{"formula": "LiLaRu2O6", "sg": "P4/mmm, No. 123", "xc": "SevenNet-l3i5 (machine-learned potential)", "lowest ω_opt(Γ) (< 0 if imaginary) [cm-1]": -261.8}
{"formula": "W2AlN", "sg": "P63/mmc, No. 194", "xc": "PBE", "lowest ω_opt(Γ) (< 0 if imaginary) [cm-1]": 16.47}
{"formula": "KS3Cl", "sg": "R3m, No. 160", "xc": "PBEsol", "lowest ω_opt(Γ) (< 0 if imaginary) [cm-1]": -65.50, "one-third of the trace of the high-frequency dielectric tensor": 4.172, "n∞ (orientational average)": 2.043}
{"formula": "FePt2Au", "sg": "P4/mmm, No. 123", "xc": "EAM (force field)", "remark": "not the ground state", "lowest ω_opt(Γ) (< 0 if imaginary) [cm-1]": 94.61}
{"formula": "beta-InSe", "sg": "P63/mmc", "xc": "r²SCAN+D3(BJ)-ATM", "lowest ω_opt(Γ) (< 0 if imaginary) [cm-1]": 16.15}
{"formula": "Cu2WS4", "case": "sheet", "xc": "r2SCAN", "remark": "doubtful", "lowest ω_opt(Γ) (< 0 if imaginary) [cm-1]": 81.44}
{"formula": "InGaPAs", "sg": "R3m, No. 160", "xc": "MACE-MPA-0 (machine-learned potential)", "lowest ω_opt(Γ) (< 0 if imaginary) [cm-1]": 58.38}
{"formula": "B1 PbTe", "case": "ε_biax = +0.5% in the (001) plane", "xc": "PBEsol", "lowest ω_opt(Γ) (< 0 if imaginary) [cm-1]": 38.26}